First-principles data

With PET-OMat-S (machine-learned potential), we obtain for Cu2In [Amm2, no. 38] an enthalpy of formation of 0.11 eV per atom. When Cu2In (η, P63/mmc) is measured, the formation enthalpy is -24 kJ/mol, or -0.0829 eV/atom.